DFT results

Formula, Symmetry, Case, Functional, Remark, Top optical phonon [cm-1]
CuAg2Sn4, C2/m, -, HSE06, without LO-TO splitting, 168
C6H4S4, P21/c, at 6 GPa, r2SCAN+D3(BJ), without LO-TO splitting, 3267